{"compound": "CsPbBr2Cl", "space_group": "P4/mmm", "method": "rSCAN", "remark": "doubtful: it includes the strain energy of another functional's geometry", "mixing energy relative to CsPbBr3 and CsPbCl3 in the Pm-3m structure [meV atom⁻¹]": 1.246}